Computed values

With HSE06 on r2SCAN geometries, we obtain for a Zn atom (bonded to 4 O at 1.94 to 2.07 Å) in amorphous In-Zn oxide (In:Zn = 1:5) (defect-free, quenched sample 5) (remark: such values missed their lab check; a learned potential made the glass) a ⁶⁷Zn C_Q of 15.1 MHz.

With HSE06 on r2SCAN geometries, we obtain for a Zn atom (bonded to 3 O; to 4 O without the defect; 2.46 Å from the defect) at an O vacancy (charge 0; the missing O was bonded to 5 Zn; nearest metals Zn at 1.7 Å, Zn at 1.8 Å, Zn at 2.0 Å, Zn at 2.1 Å and Zn at 2.5 Å) in amorphous In-Zn mixed oxide with a molar In-to-Zn ratio of 1:2 (remark: such values missed their lab check; a learned potential made the glass; it may ionize in a larger cell) a ⁶⁷Zn C_Q of 53.9 MHz.

Calculations on a Zn atom (bonded to 3 O; 3.60 Å from the defect) at an O vacancy (charge +2; the missing O was bonded to 1 Ga and 3 Zn; nearest metals Ga at 2.0 Å, Zn at 2.1 Å, Zn at 2.6 Å, Zn at 2.7 Å and Ga at 3.2 Å) in amorphous Ga-Zn mixed oxide with a molar Ga-to-Zn ratio of 1:5 with DFT (r2SCAN) (remark: such values missed their lab check; a learned potential made the glass) yield a ⁶⁷Zn C_Q of 48.4 MHz and an EFG asymmetry parameter η of 0.22.

With HSE06 on r2SCAN geometries, we obtain for a Zn atom (bonded to 4 O; 3.48 Å from the defect) at an O vacancy holding one H (charge -1; as H on metal; the missing O was bonded to 1 Ga and 3 Zn; nearest metals Zn at 1.8 Å, Zn at 1.9 Å, Ga at 2.3 Å, Zn at 2.4 Å and Zn at 3.3 Å) in amorphous Ga-Zn mixed oxide with a molar Ga-to-Zn ratio of 1:2 (remark: such values missed their lab check; a learned potential made the glass; metals trap two of the electrons, and in HSE06 such forms are almost never as stable as charge +1; includes a lasting rearrangement of the glass) a ⁶⁷Zn C_Q of 23.2 MHz.